Calculations on orthorhombic Hf3FeSi3 [#63] with r²SCAN yield a rigidity modulus of 101 GPa and an E-modulus of 250 GPa.

With r²SCAN, we obtain for tetragonal BaSc4Fe2Sb2 [#123] a rigidity modulus of 28 GPa and an E-modulus of 71 GPa.

With r²SCAN, we obtain for monoclinic Ir2Al [#10] a rigidity modulus of 141 GPa and an E-modulus of 363 GPa.

With r²SCAN, we obtain for orthorhombic Be9C3N2 [#58] a rigidity modulus of 196 GPa and an E-modulus of 446 GPa.

With r²SCAN, we obtain for monoclinic Ti2Cr2C3 [#12] a rigidity modulus of 138 GPa and an E-modulus of 335 GPa.

With r²SCAN, we obtain for hexagonal ScHfN2 [#194] a rigidity modulus of 164 GPa and an E-modulus of 401 GPa.

With r²SCAN, we obtain for orthorhombic Sn7GeO16 [#71] a rigidity modulus of 101 GPa and an E-modulus of 261 GPa.

Calculations on Re7CN2 [P63/mmc] with r²SCAN yield a rigidity modulus of 221 GPa and an E-modulus of 562 GPa.

With r²SCAN, we obtain for orthorhombic lanthanum gallium oxide a rigidity modulus of 89 GPa and an E-modulus of 229 GPa.

With r²SCAN, we obtain for tetragonal Mg4TiO5 [#139] a rigidity modulus of 118 GPa and an E-modulus of 289 GPa.

Calculations on orthorhombic VWNiPt3 [#59] with r²SCAN yield a rigidity modulus of 121 GPa and an E-modulus of 315 GPa.

Calculations on monoclinic Mg2SbN3 [#15] with r²SCAN yield a rigidity modulus of 145 GPa and an E-modulus of 338 GPa.

Calculations on Li3Ga3SiTe4Se4 [P2] with r2SCAN+rVV10 yield a rigidity modulus of 16 GPa and an E-modulus of 42 GPa.

Calculations on tetragonal Be2BPN4 [#121] with r²SCAN yield a rigidity modulus of 241 GPa and an E-modulus of 562 GPa.

With r²SCAN, we obtain for orthorhombic potassium tellurate(VI) [#60] a rigidity modulus of 19 GPa and an E-modulus of 51 GPa.

With r²SCAN, we obtain for CrTi2N3 [Immm] a rigidity modulus of 187 GPa and an E-modulus of 458 GPa.